Calculated properties

crystal; case; functional; remark; result
elementary step Al(CH3CH(CH2)CH3)(ads) → Al(ads) + CH3CH(CH2)CH3(ads) on the mixed Al/Ir-terminated IrAl(110) surface; -; rev-vdW-DF2; this method puts whole depositions too far uphill; reaction energy (each species adsorbed separately) 0.69 eV
clean copper (111) surface; "tetrakis(dimethylamido)hafnium adsorbed on a full inhibitor layer of methanesulfonic acid (bound by MeSO3H → CH3SO3* + ½ H2; 5.4 per nm²), in-plane cell area 1.48 nm²"; optB88-vdW//r2SCAN+rVV10; "not checked against measurements; the reference layer relaxed to a lower form"; molecular adsorption energy (negative if bound) -0.83 eV
clean tungsten (110) surface; "reaction SiMe2(C2H4CF3)(NMe2) → C7H15F3NSi* + H* (by C-H scission; SiMe2(C2H4CF3)(NMe2) = (dimethylamino)dimethyl(3,3,3-trifluoropropyl)silane), 1.13 nm² surface unit cell, gas-phase pressure of 10 Pa"; transition-state theory on optB88-vdW//r2SCAN+rVV10; "r2SCAN+rVV10 missed its lab check on sticking probabilities; assumes that the H is carried off"; "log10 of the net rate per site in s⁻¹, ignoring competing reactions (150 °C) 4.3; log10 of the net rate per site in s⁻¹, ignoring competing reactions (250 °C) 4.2; log10 of the net rate per site in s⁻¹, ignoring competing reactions (350 °C) 3.8; log10 of the net rate per site in s⁻¹, ignoring competing reactions (450 °C) 3.0"
gaseous Ru(dmp)2; dmp: 3-dimethylaminopropyl; r2SCAN-D4//PBE0-D3(BJ); -; energy of the triplet relative to the singlet 43.8 kJ/mol
gas-phase dissociative electron attachment e⁻ + Sn(O)Me2 → SnMe2 + O⁻; -; r2SCAN-D4//ωB97X-D3(BJ); not checked against measurements; thermochemical threshold energy at 0 K 2.31 eV
clean Si(001) 2×1; "reaction Si2H6(g) → SiH3* + SiH3* (dissociative adsorption; the two halves go to the two atoms of one dimer) at whichever two nearby dimer atoms give the lowest path (bare Si and bare Si), in-plane supercell area 2.36 nm²"; HSE06-D3(BJ)//r2SCAN+rVV10; "r2SCAN+rVV10 missed its lab check on barriers; a lower path may exist"; "activation barrier (from the adsorbed state) 0.75 eV; transition-state energy (relative to the separated reactants) -0.08 eV; reverse barrier 2.64 eV; overall barrier (largest rise from any state to a later one) 0.75 eV"
the gas-phase dissociative electron attachment e⁻ + WF5(NCO) → WF4(NCO) + F⁻; -; r2SCAN-D4//ωB97X-D3(BJ); not checked against measurements; thermochemical threshold energy at 0 K 1.93 eV
HfO2(-111) (monoclinic phase, bare surface); etch step CHF3(g) → CF2 (near the surface, with no covalent bond to it) + F (on 1 Hf) + H (on 1 O) (CHF3 breaking its C-F bond), 1.31 nm² slab cell; HSE06-D3(BJ)//r2SCAN+rVV10; "not checked against measurements; a lower path may exist"; "activation barrier (from the adsorbed state) 1.15 eV; transition-state energy (relative to the separated reactants) 0.55 eV; reverse barrier 0.21 eV; overall barrier (largest rise from any state to a later one) 1.15 eV"
the reaction Ru(tmm)* + O* → Ru(CH2C(CH)CH2)* + OH* on Ru(0001); tmm: trimethylenemethane; optB88-vdW//rev-vdW-DF2; the same calculation in rev-vdW-DF2 missed its lab check; activation barrier from the separately adsorbed reactants 1.48 eV
one tin atom on free-standing monolayer 1H-WS2 with a vacancy of one tungsten and three of its sulfur neighbours (cut from the upper face); -; RPBE on r2SCAN+rVV10 geometries; the same calculation in r2SCAN+rVV10 missed its lab check; "binding energy (at its deepest site, against the free atom, positive if bound) 2.48 eV; energy relative to the free atom (at the transition state for passing through) -1.47 eV; energy relative to an adatom on the pristine sheet (at its deepest site) -2.01 eV; energy relative to an adatom on the pristine sheet (at the transition state for passing through) -1.00 eV"
isolated neutral C–Zn atom pair; lowest state found, impact parameter b = 0, vs. Ecm; scalar-relativistic CCSD(T); not checked against measurements; "distance of closest approach (at 1000 eV) 0.3533 Å; distance of closest approach (at 3000 eV) 0.217 Å"
free-standing wurtzite (P6_3mc) GaN(0001) slab with 6 cation layers; before adsorption; r2SCAN+rVV10; not checked against measurements; "spacing between cation layers 1 and 2 (counted from the polarization's positive face) 2.627 Å; spacing between cation layers 2 and 3 (counted from the polarization's positive face) 2.582 Å; spacing between cation layers 3 and 4 (counted from the polarization's positive face) 2.581 Å; spacing between cation layers 4 and 5 (counted from the polarization's positive face) 2.586 Å; spacing between cation layers 5 and 6 (counted from the polarization's positive face) 2.607 Å"